Relaxed structures from a DFT study of B on Ga's site next to Cu on Ga's site in GaAs (F-43m)

They can include metastable forms, forms that only their symmetry keeps from distorting, and reference structures, such as a clean host or a free molecule. Many lattices were held, and may come from another functional. Learned potentials proposed many of the starting structures, and made any amorphous part.

A supercell with the defect (108 As, 1 B, 1 Cu and 106 Ga atoms, charge -2), relaxed in r2SCAN:
216
Lattice="0 0 -17.0037 17.0042 0 0 0 -17.0043 0" pbc="T T T"
Ga 8.497 -14.17 -17.001
Ga 5.644 -11.366 -17.001
Ga -0.001 -5.658 -17.002
B 0 -0.039 -16.997
As 1.258 -15.754 -15.766
As 15.736 -1.258 -15.737
As 7.087 -15.588 -15.584
As 12.756 -15.587 -15.588
As 4.204 -12.795 -15.598
As 9.922 -12.754 -15.587
As 15.59 -12.759 -15.59
As 1.416 -9.924 -15.59
As 7.074 -9.926 -15.591
As 12.757 -9.921 -15.588
As 4.247 -7.078 -15.592
As 9.926 -7.073 -15.592
As 15.587 -7.084 -15.587
As 1.42 -4.249 -15.588
As 7.077 -4.242 -15.594
As 12.792 -4.208 -15.597
As 4.246 -1.409 -15.611
As 9.917 -1.416 -15.59
Ga 8.501 -16.997 -14.173
Ga 14.228 -17.001 -14.227
Ga 0.001 -14.247 -14.245
Ga 5.656 -14.173 -14.181
Ga 11.339 -14.171 -14.172
Ga 2.834 -11.352 -14.176
Ga 8.498 -11.337 -14.173
Ga 14.175 -11.342 -14.174
Ga 0.002 -8.504 -14.176
Ga 5.663 -8.5 -14.177
Ga 11.337 -8.499 -14.175
Ga 2.826 -5.664 -14.172
Ga 8.497 -5.66 -14.179
Ga 14.176 -5.654 -14.176
Ga 0.01 -2.777 -14.235
Ga 5.651 -2.818 -14.187
Ga 11.346 -2.826 -14.179
Ga 2.773 -0.013 -14.249
As 4.206 -15.598 -12.8
As 9.922 -15.587 -12.753
As 15.588 -15.588 -12.756
As 1.405 -12.798 -12.798
As 7.08 -12.756 -12.756
As 12.754 -12.753 -12.753
As 4.246 -9.922 -12.756
As 9.919 -9.918 -12.755
As 15.589 -9.922 -12.756
As 1.415 -7.085 -12.754
As 7.084 -7.083 -12.757
As 12.757 -7.08 -12.757
As 4.25 -4.248 -12.757
As 9.922 -4.246 -12.759
As 15.595 -4.209 -12.793
As 1.417 -1.416 -12.757
As 7.08 -1.415 -12.759
As 12.789 -1.408 -12.79
Ga 0.002 -11.363 -11.36
Ga 0.001 -5.642 -11.358
Ga 5.64 0.001 -11.36
Ga 11.358 0.001 -11.358
Ga 2.828 -14.178 -11.348
Ga 8.497 -14.174 -11.335
Ga 14.173 -14.172 -11.337
Ga 5.663 -11.34 -11.336
Ga 11.336 -11.338 -11.335
Ga 2.829 -8.505 -11.338
Ga 8.499 -8.501 -11.337
Ga 14.175 -8.5 -11.336
Ga 5.665 -5.664 -11.339
Ga 11.337 -5.664 -11.338
Ga 2.834 -2.831 -11.336
Ga 8.5 -2.828 -11.34
Ga 14.177 -2.827 -11.346
Ga 0.003 0.001 -11.337
As 1.418 -15.589 -9.916
As 7.073 -15.591 -9.926
As 12.753 -15.588 -9.921
As 4.246 -12.759 -9.921
As 9.918 -12.756 -9.917
As 15.588 -12.755 -9.921
As 1.412 -9.926 -9.928
As 7.083 -9.921 -9.919
As 12.755 -9.919 -9.918
As 4.249 -7.088 -9.921
As 9.92 -7.084 -9.92
As 15.592 -7.074 -9.926
As 1.415 -4.247 -9.918
As 7.085 -4.249 -9.921
As 12.758 -4.246 -9.922
As 4.247 -1.415 -9.917
As 9.929 -1.413 -9.93
As 15.589 -1.417 -9.918
Ga 14.174 -16.999 -8.5
Ga -0.001 -14.172 -8.495
Ga 5.653 -14.186 -8.489
Ga 11.336 -14.175 -8.495
Ga 2.825 -11.339 -8.501
Ga 8.497 -11.342 -8.496
Ga 14.175 -11.339 -8.497
Ga 0.002 -8.499 -8.496
Ga 5.664 -8.505 -8.498
Ga 11.337 -8.502 -8.499
Ga 2.836 -5.668 -8.499
Ga 8.501 -5.666 -8.501
Ga 14.178 -5.662 -8.498
Ga 0.014 -2.818 -8.486
Ga 5.668 -2.833 -8.495
Ga 11.339 -2.829 -8.501
Ga 2.832 -0.001 -8.481
Ga 8.501 -0.005 -8.5
As 4.246 -15.591 -7.065
As 9.926 -15.592 -7.073
As 15.585 -15.59 -7.086
As 1.419 -12.755 -7.084
As 7.081 -12.759 -7.081
As 12.757 -12.758 -7.078
As 4.248 -9.921 -7.082
As 9.919 -9.921 -7.083
As 15.593 -9.928 -7.073
As 1.412 -7.071 -7.07
As 7.084 -7.086 -7.085
As 12.757 -7.085 -7.084
As 4.245 -4.251 -7.085
As 9.92 -4.25 -7.086
As 15.592 -4.244 -7.079
As 1.42 -1.415 -7.065
As 7.078 -1.41 -7.078
As 12.758 -1.416 -7.081
Ga 8.49 -14.186 -5.652
Ga 14.184 -14.175 -5.654
Ga 5.654 -11.353 -5.653
Ga 11.337 -11.341 -5.663
Ga 2.831 -8.5 -5.661
Ga 8.499 -8.505 -5.665
Ga 14.177 -8.503 -5.663
Ga 5.668 -5.661 -5.668
Ga 11.338 -5.666 -5.665
Ga 8.495 -2.833 -5.668
Ga 14.185 -2.821 -5.653
Ga 0.034 -16.953 -5.634
Ga 2.781 -14.208 -5.631
Ga -0.001 -11.369 -5.643
Ga 0.016 -5.622 -5.625
Ga 2.885 -2.796 -5.623
Ga 5.612 -0.052 -5.612
Ga 11.361 0 -5.639
As 12.755 -4.249 -4.251
As 1.484 -15.662 -4.191
As 7.064 -15.59 -4.246
As 12.8 -15.6 -4.206
As 4.248 -12.776 -4.247
As 9.922 -12.759 -4.246
As 15.601 -12.799 -4.202
As 1.417 -9.925 -4.246
As 7.082 -9.921 -4.248
As 12.757 -9.923 -4.246
As 4.243 -7.073 -4.244
As 9.92 -7.088 -4.249
As 15.591 -7.08 -4.248
As 1.409 -4.176 -4.201
As 7.083 -4.249 -4.246
As 9.916 -1.414 -4.248
As 15.607 -1.412 -4.248
As 4.153 -1.346 -4.159
Ga 5.621 -2.792 -2.888
Ga 0.055 -14.277 -2.822
Ga 5.636 -14.205 -2.778
Ga 11.35 -14.179 -2.827
Ga 2.835 -11.36 -2.833
Ga 14.179 -11.354 -2.834
Ga 8.504 -11.337 -2.825
Ga 0.004 -8.502 -2.83
Ga 5.661 -8.499 -2.831
Ga 11.338 -8.505 -2.832
Ga 8.498 -5.666 -2.837
Ga 14.171 -5.666 -2.828
Ga 2.826 -5.629 -2.828
Ga 11.336 -2.831 -2.834
Ga 8.481 0 -2.831
Ga 14.252 -0.015 -2.771
Ga 0.02 -2.726 -2.714
Cu 2.751 -0.03 -2.748
As 4.193 -15.655 -1.483
As 9.916 -15.588 -1.418
As 1.42 -12.778 -1.419
As 7.086 -12.751 -1.417
As 12.799 -12.798 -1.405
As 4.247 -9.924 -1.417
As 9.93 -9.925 -1.411
As 15.59 -9.924 -1.416
As 1.417 -7.078 -1.418
As 7.069 -7.069 -1.412
As 12.753 -7.085 -1.415
As 15.586 -4.252 -1.421
As 4.198 -4.175 -1.413
As 9.917 -4.247 -1.417
As 7.06 -1.412 -1.422
As 12.756 -1.415 -1.418
As 15.769 -15.757 -1.255
As 1.275 -1.178 -1.281
Ga 2.826 -14.273 -0.053
Ga 5.635 -16.948 -0.033
Ga 14.247 -14.247 -0.002
Ga 0.014 -11.356 -0.013
Ga 11.362 -11.362 -0.002
Ga 2.83 -8.501 -0.004
Ga 8.496 -8.497 -0.003
Ga 14.177 -8.504 -0.002
Ga 5.624 -5.62 -0.017
Ga 11.357 -5.641 -0.002
Ga 8.485 -2.815 -0.016
Ga 14.236 -2.776 -0.012
Ga 2.715 -2.724 -0.026
Ga 11.338 0.002 -0.003
